| Crystal | System | Method | Result |
|---|---|---|---|
| sixth intermediate in the aqueous cleavage of the Ge-O bond of Ge(OH)3-OSiH3 (a cluster model of SiGe's oxide) by oxalic acid | 3 further explicit waters, etchant at 1 mol/L, associative path; at this point: adduct | ωB97M-V/SMD//B3LYP-D4 | Ge-O Wiberg bond order (bond to the leaving group) 0.32; intrinsic atomic orbital charge on the central Ge 1.70 e; intrinsic atomic orbital charge on the leaving O -0.82 e |
| the first transition state in the aqueous cleavage of the Ge-O bond of Ge(OH)3-OSiH3 (a cluster model of SiGe's oxide) by F⁻ | 4 further explicit waters, etchant at 1 mol/L, associative path; at this point: Ge-F forms | ωB97M-V/SMD//B3LYP-D4 | Ge-O Wiberg bond order (bond to the leaving group) 0.68; intrinsic atomic orbital charge on the central Ge 1.74 e; intrinsic atomic orbital charge on the leaving O -1.00 e; Ge-F Wiberg bond order (forming bond) 0.14 |
| the fourth transition state in the aqueous cleavage of the Ge-O bond of GeF3-OSi(OH)3 (a cluster model of a silicate of Ge) by HF | 3 further explicit waters, etchant at 1 mol/L, associative path; at this point: Ge-O breaks and H transfer | ωB97M-V/SMD//B3LYP-D4 | Ge-O Wiberg bond order (bond to the leaving group) 0.03; intrinsic atomic orbital charge on the central Ge 1.91 e; intrinsic atomic orbital charge on the leaving O -0.92 e |
| first-formed intermediate in the aqueous reaction of HF with the GeO₂ model cluster Ge(OGeH₃)₂(OH)-OGeH₃ that cleaves the germanium–oxygen bond | 3 further explicit waters, etchant at 1 mol/L, associative path; at this point: adduct | ωB97M-V/SMD//B3LYP-D4 | Ge-O Wiberg bond order (bond to the leaving group) 0.71; intrinsic atomic orbital charge on the central Ge 1.72 e; intrinsic atomic orbital charge on the leaving O -0.91 e; Ge-F Wiberg bond order (new bond) 0.42 |
| the third intermediate in the aqueous cleavage of the Ge-O bond of Ge(OGeH3)2(OH)-OGeH3 (a cluster model of GeO2) by F⁻ | 3 further explicit waters, etchant at 1 mol/L, associative path; at this point: adduct | ωB97M-V/SMD//B3LYP-D4 | Ge-O Wiberg bond order (bond to the leaving group) 0.24; intrinsic atomic orbital charge on the central Ge 1.69 e; intrinsic atomic orbital charge on the leaving O -0.80 e; Ge-F Wiberg bond order (new bond) 0.49 |
| the intermediate in the aqueous cleavage of the Ge-O bond of Ge(GeH3)2(OH)-OGeH3 (a cluster model of germanium's native oxide) by F⁻ | 3 further explicit waters, etchant at 1 mol/L, associative path; at this point: adduct | ωB97M-V/SMD//B3LYP-D4 | Ge-O Wiberg bond order (bond to the leaving group) 0.61; intrinsic atomic orbital charge on the central Ge 0.93 e; intrinsic atomic orbital charge on the leaving O -0.95 e; Ge-F Wiberg bond order (new bond) 0.23 |
| TS1 of the acid hydrolysis, with H₃O⁺ in aqueous solution, of the Ge-O bond linking GeH(SiH₃)₂ and OH in a SiGe cluster model | 3 further explicit waters, etchant at 1 mol/L, associative path; at this point: Ge-O forms and H transfer | ωB97M-V/SMD//B3LYP-D4 | Ge-O Wiberg bond order (bond to the leaving group) 0.55; intrinsic atomic orbital charge on the central Ge 0.45 e; intrinsic atomic orbital charge on the leaving O -0.74 e; Ge-O Wiberg bond order (forming bond) 0.11 |
| first intermediate in the aqueous cleavage of the Ge-O bond of GeF3-OSi(OH)3 (a cluster model of a silicate of Ge) by OH⁻ | 3 further explicit waters, etchant at 1 mol/L, associative path; at this point: adduct | ωB97M-V/SMD//B3LYP-D4 | Ge-O Wiberg bond order (bond to the leaving group) 0.77; intrinsic atomic orbital charge on the central Ge 1.90 e; intrinsic atomic orbital charge on the leaving O -0.99 e |